{"compound": "monoclinic Li5AuO4", "space_group": "C2/m", "method": "r2SCAN", "theoretical density [g/cm^3]": 4.83, "formation energy with respect to competing phases [meV/atom]": -16, "cohesive energy [eV per atom]": 3.93}
{"compound": "KSc2Zr2C3Cl2", "space_group": "R-3m", "method": "r2SCAN+rVV10", "theoretical density [g/cm^3]": 4.31, "formation energy with respect to competing phases [meV/atom]": 55, "cohesive energy [eV per atom]": 6.10, "electronic DOS g(EF) [per eV per atom]": 0.15}
{"compound": "rhombohedral Hf6W3Mo2Re6Zn", "space_group": "R-3m", "method": "r2SCAN", "theoretical density [g/cm^3]": 15.91, "cohesive energy [eV per atom]": 6.97, "electronic DOS g(EF) [per eV per atom]": 0.45}
{"compound": "orthorhombic ordered Ga0.2Al0.8P", "space_group": "Cmc21", "method": "r2SCAN", "theoretical density [g/cm^3]": 2.69, "formation energy with respect to competing phases [meV/atom]": 8, "cohesive energy [eV per atom]": 4.11}